First-principles data

r²SCAN+U predicts that SrGdCrO4 (I4mm) has a mean atomic volume of 13 Å³ per atom.
DFT (r2SCAN) gives CsY(SO4)2 (P-3) an electron eff. mass (ab plane) of 1.7 m_0 and an electron effective mass along the c axis of 2.6 m_0.